With HSE06, we obtain for a random alloy of ZnVRhO4 in I41/amd a theoretical energy band gap of 2.74 eV.

Calculations on a vacant N site in phenacite-type Ge$_{3}$N$_{4}$ (site 6h at 0.33 0.3 0.25, in equilibrium with the phases into which the crystal would decompose) with r2SCAN with HSE06 band edges yield an energy of formation for net charge +1 with the electron chemical potential at the VBM of 0.35 eV, an energy of formation for net charge 0 with the electron chemical potential at the VBM of 2.68 eV, an energy of formation for net charge -1 with the electron chemical potential at the VBM of 5.07 eV, an energy of formation for net charge -2 with the electron chemical potential at the VBM of 8.60 eV and an energy of formation for net charge -3 with the electron chemical potential at the VBM of 12.50 eV.

Calculations on a neutral S vacancy in 3R-NbS2 in R3m (site 3a at 0 0 0.42, S-rich) with r2SCAN+rVV10 yield an E$_{f}$ of 2.54 eV.

With r2SCAN, we obtain for a neutral Mg vacancy in MgMo2O7 in P21/c (Mg-rich) a net magnetic moment change Δμ of 0.0 μB.

With HSE06, we obtain for a (100)-oriented Ba$_{2}$ZnSbP surface in P2$_{1}$/m (P termination above Ba, from the bulk band edges) an E$_{vac}$ − E$_{VBM}$ of 3.21 eV.

With r2SCAN, we obtain for the (10-10) surface of Y3Mg3IrPdCu in P-6 (ending in MgCu over Y and, on the other side, ending in Mg over Pd) a mean surface excess energy per unit area of 1.09 J m-2 and a directionally averaged mean tensile surface stress f of 0.5 N/m.

Calculations on the (001) surface of Y2Zr8O19 in P-4m2 (ending in O over Zr, O, O and Zr, from the bulk band edges) with HSE06 yield an electron affinity (EA) of 4.69 eV.

Calculations on Nb$_{3}$TeI$_{3}$Cl$_{4}$ in P3m1 with r2SCAN+rVV10 yield an energy above the ground-state hull of 47 meV per atom, an energy of cohesion of 4.07 eV atom⁻¹, a theoretical density of 5.02 g cm⁻³ and an energy of formation including the spin-orbit interaction of -1.120 eV atom⁻¹.